Computed values

1. NH2/NH-terminated amorphous Si3N4 (4.3 NH2/nm², 4.3 NH/nm²), reaction aniline → NHPh* + H* (by N-H scission, opening one of the surface's Si-N bonds), 1.16 nm² cell: r2SCAN+rVV10 (remark: this method missed its lab check on barriers; its edge-sharing tetrahedra may be unusually reactive; one patch of a glass that a learned potential made; the slab has a lower form) saddle-point energy relative to the isolated reactants 0.69 eV
2. bare Cu(111) slab, reaction [C4H10N]* + HfCp(NMe2)3 → NMe2* + [C4H10N]Hf(C5H5)(NMe2)2 (HfCp(NMe2)3 = (cyclopentadienyl)tris(dimethylamido)hafnium) at a full inhibitor layer of butylamine (bound by BuNH2 → C4H10N* + ½ H2; 6.1 per nm²), 1.48 nm² cell: rev-vdW-DF2//r2SCAN+rVV10 (remark: not checked against measurements; a surface atom is drawn up, over an unknown barrier; an inhibitor lifts off the surface, over an unknown barrier; from a constrained structure, not a true saddle) saddle-point energy relative to the isolated reactants 2.40 eV, activation barrier from the adsorbed state 2.82 eV
3. bare W(110) slab, reaction [C4H7O]* + Mo(PhEt)2 → [C4H7O]Mo(PhEt)* + PhEt (Mo(PhEt)2 = bis(ethylbenzene)molybdenum) at a full inhibitor layer of butanal (bound by butanal → C4H7O* + ½ H2; 4.0 per nm²), 1.48 nm² cell: optB88-vdW//r2SCAN+rVV10 (remark: not checked against measurements; a structure isn't fully relaxed; from a constrained structure, not a true saddle) saddle-point energy relative to the isolated reactants 1.09 eV, activation barrier from the adsorbed state 2.11 eV
4. dehydrated amorphous SiO2 with 1.4 free OH groups per nm² and strained, exposed Si atoms, reaction O-H* + HfCl4 → O-HfCl3* + HCl at a full inhibitor layer of aniline (bound by aniline → C6H6N* + H*; 1.4 per nm²), less one molecule per cell,, 1.45 nm² cell: ωB97M-V//r2SCAN+rVV10 (remark: not checked against measurements; one patch of a glass that a learned potential made; the slab has a lower form) saddle-point energy relative to the isolated reactants -0.05 eV, activation barrier from the adsorbed state 1.40 eV, transition-state energy difference between the inhibited and uninhibited surfaces (inhibited − uninhibited, each at its best site) 0.22 eV, reaction energy before product desorption, relative to the separated reactants -0.74 eV, reaction energy to the fully separated products, referenced to the separated reactants -0.21 eV
5. hydroxylated monoclinic ZrO2(-111), with 4.5 bridging OH per nm², reaction MoCl5 → MoCl4* + Cl* at a full inhibitor layer of aniline (bound by aniline + OH* → C6H6N* + H2O; 2.3 per nm²), less one molecule per cell,, 1.33 nm² cell: HSE06-D3(BJ)//r2SCAN+rVV10 (remark: not checked against measurements) saddle-point energy relative to the isolated reactants -2.76 eV, activation barrier from the adsorbed state 0.50 eV, transition-state energy difference between the inhibited and uninhibited surfaces (inhibited − uninhibited, each at its best site) 0.66 eV, reaction energy before product desorption, relative to the separated reactants -3.09 eV
6. amorphous carbon-doped silicon oxide (SiCOH) with a methyl/Si molar ratio of two thirds (represented by Si27C18O45H54), reaction Si-O + HBr → Si-Br + H-O of one molecule with one Si-O bond, at one 1.63 Å bond picked for a low transition state, with the attacked Si bonded to 3 O and 1 C, and the leaving O to 2 Si at an angle of 140° to the bond: r2SCAN+rVV10 (remark: barely checked against measurements; the glass is a bond-switching model; probably about 0.2 eV too low, to judge by coupled cluster on molecules) TS energy (relative to the isolated molecule and bare glass) 0.80 eV, E_act with respect to the molecule's most favorable state next to the bond 1.19 eV
7. a-Al2O3 with a surface OH coverage of 7.2 per nm², reaction Mo(CO)6 → Mo(CO)5* + CO at a full inhibitor layer of butyl(dimethylamino)dimethylsilane (bound by SiMe2(nBu)(NMe2) + H* → SiC6H15* + C2H7N; 2.7 per nm²), less one molecule per cell,, 1.11 nm² cell: ωB97M-V//r2SCAN+rVV10 (remark: not checked against measurements; one patch of a glass that a learned potential made; the reference layer relaxed to a lower form; the slab has a lower form) saddle-point energy relative to the isolated reactants 1.08 eV, activation barrier from the adsorbed state 1.59 eV, reaction energy before product desorption, relative to the separated reactants 0.00 eV, reaction energy to the fully separated products, referenced to the separated reactants 0.17 eV
8. bare Ru(0001) slab, reaction Ru(EtCp)(dmpd) → C14H19Ru* + H* (by C-H scission; Ru(EtCp)(dmpd) = (2,4-dimethylpentadienyl)(ethylcyclopentadienyl)ruthenium) at a full inhibitor layer of butylphosphonic acid (bound by BuPO3H2 → PC4H10O3* + ½ H2; 5.7 per nm²), less one molecule per cell,, 1.57 nm² cell: r2SCAN+rVV10 (remark: not checked against measurements; a higher saddle may lie on the way; an unconfirmed saddle; the reference layer relaxed to a lower form) saddle-point energy relative to the isolated reactants 2.65 eV, activation barrier from the adsorbed state 3.23 eV, transition-state energy difference between the inhibited and uninhibited surfaces (inhibited − uninhibited, each at its best site) 4.30 eV
9. amorphous HfO2 with 6.7 OH per nm², reaction O-[C3H9Si]* + Hf(NMe2)4 → O-Hf(NMe2)3* + [C3H9Si]NMe2 (Hf(NMe2)4 = tetrakis(dimethylamido)hafnium) at a full inhibitor layer of chlorotrimethylsilane (bound by SiMe3Cl + H* → SiC3H9* + HCl; 2.5 per nm²), 1.19 nm² cell: rev-vdW-DF2//r2SCAN+rVV10 (remark: not checked against measurements; an unconfirmed saddle; one patch of a glass that a learned potential made; other bonds change too) saddle-point energy relative to the isolated reactants 1.06 eV, activation barrier from the adsorbed state 1.80 eV
10. amorphous Si36N22C28H54 (SiCN:H, [H] = 39 at.%), reaction Si-H + H2 → Si-H + H2 of one molecule with one Si-H bond, at one 1.49 Å bond picked for a low transition state, with the attacked Si bonded to 1 H, 2 N and 1 C, and the leaving H to 1 Si: PBE0-D3(BJ) on r2SCAN+rVV10 geometries (remark: barely checked against measurements; the glass is a bond-switching model; other bonds change too; probably about 0.2 eV too low, to judge by coupled cluster on molecules) TS energy (relative to the isolated molecule and bare glass) 2.37 eV, E_act with respect to the molecule's most favorable state next to the bond 2.51 eV
11. Mo native oxide, modeled as a-MoO3 with 4.1 OH/nm², reaction O-[C3H9Si]* + MoO2Cl2 → O-MoOCl2(O[C3H9Si])* at a full inhibitor layer of (dimethylamino)trimethylsilane (bound by SiMe3(NMe2) + H* → SiC3H9* + C2H7N; 2.7 per nm²), less one molecule per cell,, 1.46 nm² cell: optB88-vdW//r2SCAN+rVV10 (remark: not checked against measurements; from a constrained structure, not a true saddle; one patch of a glass that a learned potential made) saddle-point energy relative to the isolated reactants 1.35 eV, activation barrier from the adsorbed state 2.39 eV
12. bare TiN(100) surface, reaction [C2H6N]* + Ru(EtCp)(dmpd) → dmpd* + [C2H6N]Ru(EtCp)* (Ru(EtCp)(dmpd) = (2,4-dimethylpentadienyl)(ethylcyclopentadienyl)ruthenium) at a full inhibitor layer of bis(dimethylamino)dimethylsilane (bound by SiMe2(NMe2)2 → SiC4H12N* + C2H6N*; 1.1 per nm²), less one molecule per cell,, 1.78 nm² cell: optB88-vdW//r2SCAN+rVV10 (remark: not checked against measurements; a structure isn't fully relaxed; from a constrained structure, not a true saddle; its electronic state is in doubt) saddle-point energy relative to the isolated reactants 2.73 eV, activation barrier from the adsorbed state 4.02 eV
13. amorphous Ta2O5 with 4.7 OH per nm², reaction O-H* + Hf(NMe2)4 → O-Hf(NMe2)3* + HNMe2 (Hf(NMe2)4 = tetrakis(dimethylamido)hafnium) at a full inhibitor layer of butanethiol (bound by BuSH + OH* → C4H9S* + H2O; 3.1 per nm²), 1.27 nm² cell: rev-vdW-DF2//r2SCAN+rVV10 (remark: not checked against measurements; from a constrained structure, not a true saddle; one patch of a glass that a learned potential made; the slab has a lower form) saddle-point energy relative to the isolated reactants -0.41 eV, activation barrier from the adsorbed state 0.79 eV